Computed values

Q: What does PBEsol give for Sc₂AlInN₄ (#25)?
A: The lowest zone-center optical phonon frequency (negative if imaginary) is -101.7 cm-1, the average ε∞ is 8.531 and the directionally averaged long-wavelength refractive index is 2.921.

Q: What does PBEsol give for PbHgSSe (#25) (remark: doubtful: the gap is so narrow that the bands may be inverted)?
A: The CBM effective mass is 0.24 m0.

Q: What does AM05 give for SnSi₄Ge₅ (#160) (+2% equibiaxial strain in (0001))?
A: The density of states within about 0.2 eV of the Fermi energy is 0.029 states/eV per atom.

Task: estimate the PBE result for wurtzite InN (P63mc).
Answer: lowest zone-center optical phonon frequency (negative if imaginary) 83.88 cm-1

Q: What does PBE give for Sr₄SSe₃ (#166)?
A: The calculated Eg is 2.24 eV.

Q: What does PET-OMat-S+D3(BJ) (machine-learned potential) give for SnGeSiN₄ (#8) (+1% equibiaxial strain in (001))?
A: The mean atomic volume is 10.7 Å3/atom.

Task: estimate the revPBE+D3(BJ) result for Zn₂GeSiN₄ (#7) (+1.5% equibiaxial strain in (010)).
Answer: CBM effective mass 0.26 m0

Q: What does PBEsol give for SrPbZr2O6 (I-42m)?
A: The mean atomic volume is 13.8 Å3/atom.